Calculated properties

Q: What does r2SCAN+rVV10 give for GaP₃N₆ (Fdd2, orthorhombic)?
A: The volumetric mass density is 3.80 g/cc, the energy relative to the most stable decomposition products is -39 meV per atom and the cohesion energy is 4.80 eV per atom.

Task: estimate the DFT (r2SCAN) result for Sc₂Rh₅AlB₂ (P4/mmm, tetragonal).
Answer: volumetric mass density 7.76 g/cc, cohesion energy 5.83 eV per atom and total density of states (TDOS) at EF 0.382 per eV per atom

Task: estimate the r2SCAN+rVV10 result for Bi3InTe6 (Pm).
Answer: volumetric mass density 7.10 g/cc, energy relative to the most stable decomposition products 14 meV per atom and cohesion energy 2.82 eV per atom

Task: estimate the r2SCAN+U result for Cu2Ni2O5 (C2/c).
Answer: volumetric mass density 5.77 g/cc